DFT results

According to ωB97M-V/SMD//B3LYP-D4, the aqueous cleavage of the Si-Si bond of Si(OH)3-SiH2CH3 (a cluster model of carbon-doped silicon) by F⁻ (3 further explicit waters, etchant at 1 mol/L, associative path) (remark: this method missed its lab check) has an Eel(product complex) − Eel(separated reactants) of -152.6 kJ mol⁻¹.
At the r²SCAN level, the (Sr_{Hf}–W_{Hf}) defect complex in baddeleyite-type HfO₂ (in its lowest form at each charge) (remark: the supercell may bias an open shell's anisotropy; not checked against measurements) shows a rate of change of the formation energy with equibiaxial tensile strain in (001), charge -1, Fermi level at the top of the valence band of -209 meV/% and a formation energy change per unit tensile strain under [100] uniaxial stress, q = -1, EF at the valence band maximum of -103 meV/%.
According to DD-PBE0 on HSE06 geometries, Cr_{Ge} in rutile GeO₂ (charge -1, spin 3/2, about D2h symmetry, nucleus: Cr with 6 O at 1.94 to 1.97 Å, part of the defect and with the most spin) (remark: transition-metal guests' couplings missed their lab check; the orbital term is left out, and may be large) has an A_iso(⁵³Cr) of 30.4 MHz and a chromium-53 anisotropic hyperfine coupling T (A∥ = a_iso + 2T) of 0.98 MHz.
According to r²SCAN, an In atom (bonded to 6 O at 2.06 to 2.33 Å) in amorphous-phase In₂O₃ (defect-free, quenched sample 5) (remark: such values missed their lab check, which had only other elements; a learned potential made the glass) has a ¹¹⁵In nuclear quadrupole coupling constant (C_Q) of -184 MHz and an EFG asymmetry parameter η of 0.11.
At the transition-state theory on RPBE level, an isolated Bi adatom at the A-type step (square microfacet) of Co(0001) (remark: the same calculation in r2SCAN+rVV10 missed its lab check on barriers) shows a jump rate per path over the step edge to the lower terrace at 25 °C of 1100 s⁻¹, a jump rate per path over the step edge to the lower terrace at 100 °C of 66000 s⁻¹, a jump rate per path over the step edge to the lower terrace at 250 °C of 7e+06 s⁻¹ and a jump rate per path over the step edge to the lower terrace at 400 °C of 9.3e+07 s⁻¹.
At the ωB97M-V/SMD//B3LYP-D4 with no outer waters level, [Sr(NH₂OH)(OH)(H₂O)₆]⁺ dissolved in water (dodecahedral, singlet, ligand bound by 1 amine N, protonated at O on N; ligand, in any protonation state: hydroxylamine) shows an IAO charge on Sr of 1.78 e, a NH₂OH ligand charge (IAO) of -0.14 e, an average H2O ligand charge (IAO) of 0.02 e, an intrinsic atomic orbital (IAO) charge of the hydroxo ligand of -0.79 e and a maximum hydrogen IAO charge of 0.423 e.
At the RPBE level, diffusion of Mg along the coincidence interface between Ir(111) and Ti-terminated TiN(111) (matched at 16:13 surface cells, rotated by 13.9°, TiN strained by 0.8% and 0.8%) (remark: the same calculation in r2SCAN missed its lab check; an idealized interface; metastable, as the host can rebuild around the defect) shows an energy of the segregated solute minus that at its most stable site in bulk Ir of -0.14 eV.
At the PBEsol ΔSCF on HSE06 geometries level, a Zn atom (bonded to 4 O at 1.94 to 2.09 Å; 4.7 Å from the defect's centre; 0.5 Å into the amorphous InGa3Zn2O8 from the interface) at an O vacancy with added H (charge +3; 4.2 Å into the amorphous InGa3Zn2O8 from the interface) in a stack of amorphous HfO₂ film on amorphous InGa₃Zn₂O₈ (remark: atoms' shifts narrowly missed their lab check; one small model of the interface; includes a wider rearrangement of the stack; atoms move off their sites; the passivant doesn't stay bonded at the defect) shows a Zn 2p chemical shift from the average binding energy in the bulk-like region of the amorphous InGa₃Zn₂O₈ in the absence of the defect of 0.31 eV, an initial-state (IS) core-level shift ΔEIS of Zn 2p, with the mean binding energy inside the defect-free amorphous InGa₃Zn₂O₈ taken as zero of 0.37 eV and a core-hole relaxation contribution to the Zn 2p chemical shift vs. the defect-free a-InGa₃Zn₂O₈ interior average of -0.06 eV.
At the r2SCAN on HSE06 geometries level, the (La_{Zr}–N_{O}) defect complex in m-ZrO₂ (charge +1, spin 1/2, on the O site with 3 Zr at a mean 2.09 Å, about C1 symmetry, nucleus: Zr with 7 O at 2.06 to 2.33 Å, 3.22 Å from the atom with the most spin) (remark: the isotropic part is numerically unsure by about 3 MHz; the isotropic part lacks core polarization; in a test radical the isotropic part was over 25% off the all-electron value) shows a ⁹¹Zr isotropic hyperfine coupling constant of -12.9 MHz.
At the HSE06 level, the (N_{As}–Hᵢ) defect complex in gallium arsenide (GaAs) (net spin 0 μB at charge +1 and 1 μB at charge 0) shows a mass-weighted lattice relaxation ΔQ between the +1 and 0 charge states of 4.02 amu^½ Å and a maximum displacement of any atom between the q = +1 and q = 0 geometries of 0.44 Å.
According to HSE06-D3(BJ)//r2SCAN+rVV10, the reaction AsH2* + H* → AsH* + H2(g) (elimination from an adsorbed fragment; the group's H leaves with the other site's H) at two bonded surface atoms (Ge-AsH2 and Ge-H) on otherwise saturated H/Si(110) surface (1.25 nm² cell) (remark: not checked against measurements) has a barrier height ΔE‡ of 1.85 eV and an effective barrier with desorption included (largest climb from any state to a later one along the reaction path) of 1.85 eV.
According to r2SCAN ΔSCF on r2SCAN+rVV10 geometries, a C atom (in C2H5Zn; bonded to 2 H, C and Zn) of the adsorbed product of the step C-H* + ZnEt2 → C-ZnEt* + C2H6 on fully H-terminated diamond(111), one H per top-layer C (coverage 1.14 per nm²) (remark: not checked against measurements; the product may have lower forms) has a ΔEB(C 1s) vs. C bonded to 2 H, C and Zn in the free ZnEt2 molecule of -1.55 eV, a ΔEi for C 1s relative to C bonded to 2 H, C and Zn in gaseous ZnEt2 of -0.25 eV and a final-state (screening) part of the C 1s shift (relative to C bonded to 2 H, C and Zn in gaseous ZnEt2) of -1.30 eV.
At the BEEF-vdW on rev-vdW-DF2 geometries level, an ordered monolayer of the carboxylic acid C11H5F17O2 (R-COOH → RCOO* + ½ H2, R = 1H,1H,2H,2H-perfluorodecyl) on bare Al(111) (remark: this kind of calculation missed its lab check) shows a most favourable monolayer density in terms of energy per molecule (of 2.42, 2.9 and 3.63) of 2.90 molecules/nm².
According to r2SCAN+rVV10, the band of the antisymmetric deformation of CH3 bonded to Al (2 modes per cell) at the reacting site before the step AlMe2* → AlMe* + Me* (earlier: AlMe3 monomer dissociates at its bond to Me) on clean (0001) surface of ruthenium (1.0 nm² cell) (remark: such values missed their lab check in r2SCAN+rVV10; one Me had left the Al atom beforehand, which the equation doesn't show; other bonds also changed, which the equation doesn't show) has a mean harmonic wavenumber weighted by IR intensity of 1427 cm⁻¹ and a harmonic freq. (deuterated, H → D) of 1032 cm⁻¹.
At the rev-vdW-DF2 level, Ir(CH2CHCHCH2)Cp adsorbed on Ir(211) precovered with 7.7 CO per nm² (1.82 nm² cell) (remark: this method missed its lab check on clean surfaces) shows a formation energy (against Ir(CH2CHCHCH2)Cp(g)) of -2.87 eV and an adsorption energy difference from the bare surface (positive if weaker) of 1.59 eV.
According to r²SCAN, cleavage on the (100) plane of Ti-Al compound TiAl₃ (space group I4/mmm) (D022 structure, cut between atomic planes 1.91 Å apart, with Ti and Al outermost on both sides) (remark: r2SCAN probably overstates the clean faces' magnetism) has a rigid-body separation energy E_sep at a crack opening of 1.05 Å of 2.128 J m-2, a rigid-body separation energy E_sep at a crack opening of 1.4 Å of 2.811 J m-2, a rigid-body separation energy E_sep at a crack opening of 1.9 Å of 3.422 J m-2, a rigid-body separation energy E_sep at a crack opening of 2.6 Å of 3.769 J m-2, a rigid-body separation energy E_sep at a crack opening of 3.6 Å of 3.917 J m-2 and a rigid separation energy in the large-separation limit of 3.970 J m-2.
According to optB86b-vdW, a stack of MoS2, MoS2 and WS2 (bottom to top) in AbA BcB AbA stacking (sites lettered from the bottom, anions in capitals, strained to a common lattice) (remark: not checked against measurements; this method probably binds layers somewhat too strongly) has an interlayer binding energy per unit area per interface of 25.19 meV/Å².
According to HSE06 + a hydrogenic model with r2SCAN's band mass, Kᵢ in indium aluminum nitride (InAl₇N₈) (space group Cm) (an ordered alloy) (remark: a lower state may be missing; the host's gap may be too narrow; not converged with the cell's size; this method missed its lab check) has a (1+/0) level relative to the valence band maximum of 4.49 eV and a (1+/0) level's depth below the conduction band minimum of 0.05 eV.
According to PBEsol (partly with r2SCAN force constants) + T-matrix and Boltzmann transport, Gd_{In} in indium arsenide (InAs) (neutral, 1e20 defects/cm³) (remark: the same calculation in r2SCAN missed its lab check; the host's gap nearly or wholly closes in this functional) has a κph at 300 K for a 20 nm phonon-boundary scattering length of 2.52 W/(m K), a κph at 300 K for a 100 nm phonon-boundary scattering length of 4.44 W/(m K) and a κph at 300 K for a 1000 nm phonon-boundary scattering length of 7.10 W/(m K).
At the rev-vdW-DF2 level, the band of the antisymmetric stretch of H bonded to Ru and Si (one mode per cell) at the reacting site after the step Si-H* + Ru(EtCp)(dmpd) → Si-Ru(EtCp)* + Hdmpd (dmpd = 2,4-dimethylpentadienyl) on H-terminated Si(100)-(2×1) (one H per dimer atom) (1.2 nm² cell) (remark: the product may have lower forms) shows a harmonic wavenumber of 1029 cm⁻¹.
At the rev-vdW-DF2 level, InMe3 adsorbed on bare tetragonal W2N(001), of the β-Mo2N type (coverage 0.68 per nm², reacted: split into InCH3 (on W) and 2 × CH3 (on W), 2 In-C bonds opened) (remark: the same calculation in r2SCAN+rVV10 missed its lab check; the surface is metastable, as it has a lower form) shows a reaction energy for chemisorption from the gas, with reaction at the surface (negative = exothermic) of -3.61 eV.
According to LC-ωPBE-D3(BJ)/SMD//B3LYP-D4, Ge-Si bond breaking by HF(aq) plus H₃O⁺(aq) in SiGe modeled as a GeH(SiH₃)₂-SiH₃ cluster (3 further explicit waters, etchant at 1 mol/L, its parts already together, dissociative path) (remark: this method missed its lab check; ωB97M-V's barriers for Ge and SiGe are far above those from measured etch rates) has a largest free energy barrier at 25 °C measured from the reactants or any preceding minimum of 192.1 kJ mol⁻¹ and a lg(k/s⁻¹) per bond from Eyring theory at 25 °C and c(preassociated etchant) = 1 mol/L of -20.9.
According to r2SCAN ΔSCF, the (In_{Ga}–Gaᵢ) defect complex in gallium nitride (GaN) (charge +3, atom: Ga with 4 N at 1.93 to 2.31 Å and 6 Ga at 2.38 to 2.63 Å, part of the defect) (remark: such values missed their lab check, which had only other elements) has a ΔEB(Ga 2p) relative to the perfect crystal of 2.70 eV, a Ga 2p BE shift due to initial-state effects, relative to the perfect lattice of 2.99 eV and a core-hole screening component of the gallium 2p XPS chemical shift vs. the defect-free crystal of -0.29 eV.
At the r2SCAN-D4//ωB97X-D3(BJ) level, the gas-phase dissociation NbPhCl4 → NbPhCl3 + Cl (remark: not checked against measurements) shows a BDE at 0 K of 3.34 eV.
According to optB88-vdW on rev-vdW-DF2 geometries, an ordered monolayer of the thiol C12H26S (R-SH → RS* + ½ H2, R = dodecyl) on bare WC(0001), ending in W (5.47 molecules per nm², 2 per cell) (remark: this kind of calculation missed its lab check; such changes were mostly too negative; noisy by about 0.05 eV) has an overlayer-induced change in work function ΔW of -2.42 eV.
According to HSE06, the Ta-Ir compound TaIr (space group Pmma) (remark: not checked against measurements; the lattice has imaginary phonons at 295 K in one or more functionals) has a resistivity–mean free path product for transport along a, constant-λ approximation of 12.6 ×10⁻¹⁶ Ω m², a (ρ₀λ)_b, constant mean free path of 6.57 ×10⁻¹⁶ Ω m², a product of bulk resistivity and electron mean free path for current along c, with constant mean free path of 10.2 ×10⁻¹⁶ Ω m² and an orientation-averaged ρ₀λ figure of merit in the constant-mean-free-path approximation of 9.08 ×10⁻¹⁶ Ω m².
At the rev-vdW-DF2 level, Al(EtCp)Cl2 adsorbed on Al-terminated NiAl(100) (remark: this method missed its lab check on binding energies; an adsorbate's ring lies on the surface, and has nearly left its metal) shows a harmonic Gibbs free energy of adsorption at 10 Pa and 200 °C of -1.94 eV, a harmonic Gibbs free energy of adsorption at 10 Pa and 300 °C of -1.65 eV and a harmonic Gibbs free energy of adsorption at 10 Pa and 400 °C of -1.36 eV.
At the r²SCAN level, P_{O} in β-Ga₂O₃ (space group C2/m) (on the O site with 3 Ga neighbours at a mean 1.87 Å, net spin 1 μB at charge +2 and 0 μB at charge +1, in a metastable form at charge +2) (remark: one charge is never the lowest (negative U)) shows a mass-weighted lattice relaxation ΔQ between the +2 and +1 charge states of 2.27 amu^½ Å and a maximum displacement of any atom between the q = +2 and q = +1 geometries of 0.15 Å.
At the optB86b-vdW on r2SCAN geometries level, Fe on Au's site in AuAl2 (space group Fm-3m) (rich limits set by the pure elements or spontaneous vacancies, ignoring other compounds) (remark: not checked against measurements) shows a solution energy of Fe under Au-rich conditions, relative to bulk Fe of 1.13 eV and a solution energy of Fe under Al-rich conditions, relative to bulk Fe of -0.19 eV.
According to r2SCAN + a Boltzmann size-effect model, α-WB (space group I41/amd) (averaged over orientations, single crystal with fully diffuse surfaces) (remark: not checked against measurements; its bulk resistivity comes from a calculation that missed its lab check) has a ρ(295 K) of a square wire, w = h = 5 nm of 36.6 μΩ·cm, a ρ(295 K) of a square wire, w = h = 10 nm of 25.6 μΩ·cm, a ρ(295 K) of a square wire, w = h = 20 nm of 20.0 μΩ·cm and a ρ(295 K) of a square wire, w = h = 50 nm of 16.9 μΩ·cm.
According to r2SCAN+rVV10, a 4-atom Fe cluster on the bare AlN(101̄0) surface (unreacted with the surface) (remark: this method missed its lab check; the flat form isn't level) has a relative energy of the upright or heaped isomer with respect to the flat-lying isomer of 0.58 eV.
At the r²SCAN level, a Ga atom (bonded to 4 O; 2.53 Å from the defect) at interstitial H (charge -1; as H on metal; nearest metals Ga at 1.5 Å, Ga at 2.5 Å, Ga at 2.7 Å, In at 2.9 Å and In at 3.2 Å) in amorphous In-Ga-Zn-O (In:Ga:Zn = 2:3:1) (remark: such values missed their lab check; a learned potential made the glass; usually not the lowest form at this charge) shows a C_Q (e²qQ/h) of ⁷¹Ga of -22.3 MHz and an EFG asymmetry parameter η of 0.52.